DFT results

We ran PET-OMat-S (machine-learned potential) on ZrRuSe [F-43m] and found that its bulk modulus is 146 GPa. When CdSnAsSb [Cc] is calculated with SevenNet-0 (machine-learned potential), the bulk modulus is 39 GPa. When Ag₂Mg₂In₂TeSe₅ [P1] is calculated with PET-OMat-S (machine-learned potential), the bulk modulus is 41 GPa. When VTa₄NbC₆ [P3m1] is calculated with PET-MAD-S 1.6 (machine-learned potential), the bulk modulus is 243 GPa.